According to RPBE//r²SCAN+rVV10, the reaction AsH3(g) → AsH2* + H* (dissociative adsorption) at neighbouring atoms of two dimers in one row (bare Si and bare Si) on H/Si(001)-(2×1), H-covered everywhere but the reaction site (2.36 nm² supercell) (remark: not checked against measurements) has an adsorption energy before reaction (negative if bound) of -0.34 eV and a reaction energy (from the separated reactants to the product) of -2.27 eV.